Computed values

With r2SCAN meta-GGA, we obtain for a (010) slab of Ta3GaGe5 [C2, #5] an E_surf of 1.81 J m-2.
Calculations on a (111) slab of MoZn4In7Sn4Sb16 [P-4, #81] with r2SCAN+rVV10 yield an E_surf of 0.65 J m-2.
With r2SCAN meta-GGA, we obtain for a (331) slab of Ba2CuNbO6 [Fm-3m, #225] (remark: may be polar) an E_surf of 1.15 J m-2.
Calculations on the (10-12) surface of Sc2SnO [P3121] with r2SCAN meta-GGA yield an E_surf of 1.20 J m-2.
Calculations on a (100) slab of FeCoSi2 [P21, #4] with r2SCAN meta-GGA yield an E_surf of 2.19 J m-2.
With r2SCAN+rVV10, we obtain for a (310) slab of RaTiO3 [Pm-3m, #221] an E_surf of 1.05 J m-2.
Calculations on a (011) slab of MnCoSi2 [P21, #4] with r2SCAN meta-GGA yield an E_surf of 1.86 J m-2.
Calculations on a (113) slab of TiRu4AlSi2 [P4/mmm, #123] with r2SCAN meta-GGA yield an E_surf of 2.65 J m-2.
With r2SCAN meta-GGA, we obtain for a (111) slab of alpha-PbO2-type tin dioxide [Pbcn, #60] an E_surf of 1.52 J m-2.
With r2SCAN meta-GGA, we obtain for a (110) slab of TlAgMg23Cd7O32 [Cm, #8] an E_surf of 1.25 J m-2.
With r2SCAN meta-GGA, we obtain for a (10-1) slab of K3Er2RhS6 [C2/m, #12] an E_surf of 0.44 J m-2.
Calculations on the (001) surface of Ba23HfN8F24 [Cm] with r2SCAN meta-GGA (remark: may be polar) yield an E_surf of 0.38 J m-2.
With r2SCAN meta-GGA, we obtain for a (110) slab of Li8P2Se [Immm, #71] an E_surf of 0.38 J m-2.
With r2SCAN meta-GGA, we obtain for a (201) slab of CoPt [C2/m, #12] an E_surf of 1.88 J m-2.
Calculations on a (01-14) slab of PdAu2 [P-3m1, #164] with r2SCAN meta-GGA yield an E_surf of 1.19 J m-2.
Calculations on a (0001) slab of Cs4NaSnWO3F9 [R3m, #160] with r2SCAN meta-GGA yield an E_surf of 0.20 J m-2.
Calculations on a (331) slab of Cu24Al7Pb [Fm-3m, #225] with r2SCAN meta-GGA yield an E_surf of 1.52 J m-2.
Calculations on a (110) slab of ThAl4C4 [I4/m, #87] with r2SCAN+rVV10 yield an E_surf of 2.00 J m-2.
Calculations on a (11-1) slab of Ag6As4O13F [Cm, #8] with r2SCAN meta-GGA yield an E_surf of 0.28 J m-2.
Calculations on a (201) slab of Ni3Sn [Pmmn, #59] (no spin) with r2SCAN meta-GGA yield an E_surf of 1.64 J m-2.
Calculations on the (310) surface of Be2SiS2Br4 [Ibam] with r2SCAN meta-GGA yield an E_surf of 0.03 J m-2.
Calculations on the (010) surface of Ca23PdSn4O32 [P2/m] with r2SCAN meta-GGA yield an E_surf of 0.78 J m-2.
Calculations on a (001) slab of Rb2PtGe2 [P-1, #2] with r2SCAN+rVV10 yield an E_surf of 0.37 J m-2.
With GGA-PBEsol, we obtain for the (0001) surface of Cu4S3 [P63/m] an E_surf of 0.39 J m-2.
With r2SCAN meta-GGA, we obtain for a (011) slab of LiTiTa3N5 [Cmcm, #63] an E_surf of 2.39 J m-2.
Calculations on a (101) slab of Sc3InO6 [Pcca, #54] with r2SCAN meta-GGA yield an E_surf of 1.41 J m-2.
Calculations on a (103) slab of SrCoGa6 [P4/mmm, #123] (no spin) with r2SCAN meta-GGA yield an E_surf of 1.07 J m-2.
With r2SCAN meta-GGA, we obtain for a (10-11) slab of Ti2MnCo3 [R-3m, #166] an E_surf of 2.55 J m-2.
With r2SCAN meta-GGA, we obtain for a (01-12) slab of TiNb15Co16Ge12Si4 [R3m, #160] (no spin) an E_surf of 2.67 J m-2.
Calculations on the (311) surface of CaCu2Sn [Fm-3m] with r2SCAN meta-GGA yield an E_surf of 0.77 J m-2.
Calculations on a (10-14) slab of NiAl2TiO6 [R3, #146] with r2SCAN+U (remark: may be polar) yield an E_surf of 2.48 J m-2.
With r2SCAN+U+rVV10, we obtain for a (001) slab of Ti4F15 [P21, #4] an E_surf of 0.20 J m-2.